First-principles data

tungsten trioxide (Pbcn, orthorhombic), (110) surface, terminated by WO over 2 O, from the bulk band edges by r2SCAN meta-GGA => E_vac − E_VBM 8.74 eV
CuRhSnS4 (Imma, orthorhombic), (110) surface, terminated by a half-occupied layer of Cu over S, from the bulk band edges by HSE06 hybrid DFT => E_vac − E_VBM 6.04 eV